crystal & space group & theory & result & expt. \\
\hline
NiAs-type PtSb & P63/mmc & r2SCAN-L & ρ_calc 12.28 g cm⁻³; N(E_F) 0.49 per eV per atom & - \\
Ta & P4_132, cubic & DFT-r2SCAN & ρ_calc 16.16 g cm⁻³; energy above the lowest-energy combination of other phases 154 meV/atom; E_coh per atom 7.81 eV per atom; N(E_F) 0.75 per eV per atom & Ta (Im-3m): density = 16.66 g/cm³ (polycrystal, machined from rod, 99.78% Ta), cohesive energy = 8.1 eV per atom (298 K) \\
Ca3HgZn2Al10Te20 & P1, triclinic & DFT-r2SCAN & ρ_calc 4.71 g cm⁻³; E_coh per atom 3.27 eV per atom & - \\
Au9Ti24N16 & Cm, monoclinic & DFT-r2SCAN & ρ_calc 8.70 g cm⁻³; energy above the lowest-energy combination of other phases 36 meV/atom; E_coh per atom 5.92 eV per atom; N(E_F) 0.60 per eV per atom & - \\
MgZnTiO4 & P4122 & DFT-r2SCAN & ρ_calc 4.49 g cm⁻³; energy above the lowest-energy combination of other phases -8 meV/atom; E_coh per atom 5.54 eV per atom & - \\
FeCo47Si23B & P1, triclinic & DFT-r2SCAN & ρ_calc 7.72 g cm⁻³; energy above the lowest-energy combination of other phases 28 meV/atom; E_coh per atom 5.03 eV per atom; N(E_F) 0.46 per eV per atom & - \\
ThZr5C3N3 & P21/m & DFT-r2SCAN & ρ_calc 7.87 g cm⁻³; E_coh per atom 7.39 eV per atom; N(E_F) 0.262 per eV per atom & - \\
Ta3O7Br & Cmcm & DFT-r2SCAN & ρ_calc 6.97 g cm⁻³; energy above the lowest-energy combination of other phases 17 meV/atom; E_coh per atom 6.96 eV per atom & - \\
InAl4Sb4As & R3m, rhombohedral & r2SCAN+rVV10 & ρ_calc 4.50 g cm⁻³; energy above the lowest-energy combination of other phases 32 meV/atom; E_coh per atom 3.46 eV per atom & - \\
CsNb2AsSe2 & P-6m2, hexagonal & r2SCAN+rVV10 & ρ_calc 6.86 g cm⁻³; energy above the lowest-energy combination of other phases 109 meV/atom; E_coh per atom 4.80 eV per atom; N(E_F) 0.19 per eV per atom & - \\
ScTi3Pt3AuGe4 & Pmm2, orthorhombic & DFT-PBEsol & ρ_calc 9.76 g cm⁻³; energy above the lowest-energy combination of other phases 38 meV/atom & - \\
Zr4Ta9C11 & P-1 & DFT-r2SCAN & ρ_calc 11.73 g cm⁻³; energy above the lowest-energy combination of other phases 4 meV/atom; E_coh per atom 8.25 eV per atom; N(E_F) 0.25 per eV per atom & - \\
Sc5Ge2S3 & I4/mmm, tetragonal & DFT-r2SCAN & ρ_calc 4.05 g cm⁻³; energy above the lowest-energy combination of other phases 24 meV/atom; E_coh per atom 5.33 eV per atom; N(E_F) 0.30 per eV per atom & - \\
CsSrRu4As4 & P4/mmm, tetragonal & r2SCAN+rVV10 & ρ_calc 7.07 g cm⁻³; energy above the lowest-energy combination of other phases -7 meV/atom; E_coh per atom 4.80 eV per atom; N(E_F) 0.38 per eV per atom & - \\
CaTi4Sn3O12 & P-1, triclinic & DFT-PBEsol & ρ_calc 4.63 g cm⁻³ & - \\
La2Pd & C2/m, monoclinic & DFT-r2SCAN & ρ_calc 7.00 g cm⁻³; energy above the lowest-energy combination of other phases 26 meV/atom; E_coh per atom 4.55 eV per atom; N(E_F) 0.83 per eV per atom & - \\